According to r2SCAN-D4//ωB97X-D3(BJ), the gas-phase dissociation pyridine → C5H4N (SMILES [c]1ccncc1) + H (remark: not checked against measurements) has a 0 K bond dissociation energy of 4.52 eV. At the r2SCAN+rVV10 level, polar orthorhombic (Pca21) ZrO2 with Al on 6.25% of the cation sites and compensating vacancies on 1.56% of the O sites ((001) film at +1% biaxial strain, one quasi-random Zr30Al2O63 cell, uniform polarization reversal with the polar and spacer layers swapping roles) shows a transition-state volume per cation of 34.20 Å³ and a calculated VBM–CBM gap (at the transition state) of 4.0 eV. According to HSE06//r2SCAN+rVV10, the reaction Br(g) → Br(surface) on initially bare Si0.5Ge0.5(100), with buckled dimers (p(2×2)), after adsorbing 3.3 Br per nm² (1.23 nm² surface cell) (remark: r2SCAN+rVV10 missed its lab check on metals; one random arrangement of the alloy) has an integral reaction energy at this coverage, averaged from zero coverage of -3.20 eV. At the r2SCAN+rVV10 on rescaled r2SCAN geometries level, one F atom captured by the N monovacancy in hexagonal tantalum mononitride (TaN) in P-62m (F coordinated by 5 Ta) (remark: not checked against measurements) shows a binding energy Eb between the vacancy and the F interstitial (zero-point vibrations omitted, positive if binding is favourable) of 0.16 eV and a F–vacancy binding energy (relative to interstitial F, positive for attraction, with r2SCAN ZPE correction) of 0.21 eV.